Simulation summary

With rMS-RPBEl, we obtain for Sr2AuP (R-3m) an electron effective mass of 0.29 m0.